Ni$_2$Si [Pnma], phosphorus-on-nickel substitution (PNi), 4c Ni position, closest atom Si at 2.29 Å by RPBE + defect scattering theory (remark: not checked against measurements) -> residual resistivity in the dilute limit (averaged over directions) 30.7 μΩ cm per at.%